DFT (PBEsol) predicts that neutral O in an interstitial position in ordered In0.75Ga0.25P (space group No. 215) (32-atom cell, from the pure elements) has a ΔEf of -1.57 eV.

PET-MAD-S 1.6 (machine-learned potential) gives a neutral Th vacancy defect (site 2 of 2) in GaTh (space group No. 62) (32-atom cell, Ga-rich) a ΔEf of 1.73 eV.

DFT-LDA gives a neutral Ga-on-Al antisite defect (site 2 of 2) in ordered In0.125Ga0.25Al0.625N (space group No. 111) (32-atom cell, from the pure elements) (remark: doubtful: it includes the strain energy of another functional's geometry) a ΔEf of 1.82 eV.

DFT (PBEsol) gives a neutral N self-interstitial in ordered In0.25Ga0.25Al0.5N (space group No. 111) (64-atom cell, from the pure elements) a ΔEf of 3.69 eV.

DFT (PBE) predicts that a neutral Ge vacancy defect (site 4 of 4) in SnSi2Ge3 (space group No. 8) (36-atom cell, from the pure elements) (remark: doubtful) has a ΔEf of 3.19 eV.

PET-MAD-S 1.6 (machine-learned potential) gives a neutral Cu vacancy defect (8-fold site) in CaCu5-type Cu5Y (36-atom cell, Cu-rich) a ΔEf of 1.31 eV.

SevenNet-0 (machine-learned potential) gives a neutral O vacancy (site 1 of 2) in KBa2Nb3O9 (space group P-3m1) (30-atom cell, from the pure elements) a ΔEf of 5.62 eV.

DFT (PBEsol) gives a neutral Nb vacancy in NbWSi4 (space group Cmmm) (36-atom cell, from the pure elements) a ΔEf of 4.05 eV.

MACE-MPA-0 (machine-learned potential) predicts that neutral O in an interstitial position in rock salt zirconium mononitride (space group No. 225) (32-atom cell, Zr-rich) has a ΔEf of -0.27 eV.

PET-OMAD-S (machine-learned potential) gives a neutral Sn-on-Si antisite defect (site 7 of 7) in ordered Sn0.5Si3.5GeC3 (space group No. 6) (32-atom cell, from the pure elements) a ΔEf of 2.28 eV.

r2SCAN+rVV10 predicts that a neutral Te vacancy defect (site 5 of 5) in ordered W0.5Mo0.5Te1.25S0.25Se0.5 (space group No. 8) (24-atom cell, from the pure elements) has a ΔEf of 2.46 eV.

DFT (PBEsol) gives a neutral Y-on-Nb antisite (site 1 of 2) in LaYNb2O8 (space group C2) (24-atom cell, from the pure elements) a ΔEf of 3.58 eV.

PBE+D3(BJ) gives a neutral Hg vacancy defect (site 3 of 6) in Hg6Se5Te (space group No. 156) (36-atom cell, from the pure elements) (remark: doubtful: it includes the strain energy of another functional's geometry) a ΔEf of 1.74 eV.

WC predicts that a neutral Zn-on-Ag antisite defect in ZnAg3 (space group No. 221) (32-atom cell, Ag-rich) (remark: doubtful: it includes the strain energy of another functional's geometry) has a ΔEf of 0.09 eV.

DFT (PBEsol) predicts that a neutral As vacancy defect in InAs (indium(III) arsenide) (32-atom cell, As-rich) has a ΔEf of 2.59 eV.

DFT (PBE) gives a neutral Mg self-interstitial in ordered Mg0.5Zn0.5O (space group No. 156) (32-atom cell, from the pure elements) a ΔEf of 1.76 eV.

DFT (r2SCAN) gives a neutral Se vacancy defect in WSnS2TeSe (space group No. 156) (24-atom cell, from the pure elements) (remark: doubtful: it includes the strain energy of another functional's geometry) a ΔEf of 0.75 eV.

DFT-LDA gives a neutral S-on-Se antisite defect in ordered InSe0.5S0.5 (space group No. 160) (28-atom cell, from the pure elements) (remark: doubtful: it includes the strain energy of another functional's geometry) a ΔEf of -0.22 eV.

DFT (PBE) predicts that a neutral Hf vacancy defect in anatase hafnium dioxide (space group No. 141) (30-atom cell, Hf-rich) (remark: doubtful: it includes the strain energy of another functional's geometry) has a ΔEf of 17.72 eV.

PET-MAD-S 1.6 (machine-learned potential) gives a neutral Si vacancy defect (8-fold site) in Mg4BaSi3 (space group No. 123) (32-atom cell, from the pure elements) a ΔEf of 2.00 eV.

DFT (PBEsol) predicts that a neutral P vacancy defect in Pd2SrAsP (space group No. 107) (25-atom cell, from the pure elements) has a ΔEf of 1.89 eV.

PBE+D3 gives a neutral In vacancy defect (site 1 of 4) in ordered InSe0.75S0.25 (space group No. 156) (32-atom cell, from the pure elements) (remark: doubtful: it includes the strain energy of another functional's geometry) a ΔEf of 2.79 eV.

revPBE gives a neutral O vacancy defect (site 4 of 4) in ordered Hf0.25Zr0.75O2 (space group No. 115) (48-atom cell, from the pure elements) (remark: doubtful: it includes the strain energy of another functional's geometry) a ΔEf of 5.45 eV.

PBE+rVV10L gives a neutral Nb vacancy defect in ordered Ta0.5Nb0.5Te4 (space group No. 89) (40-atom cell, from the pure elements) (remark: doubtful: it includes the strain energy of another functional's geometry) a ΔEf of 2.07 eV.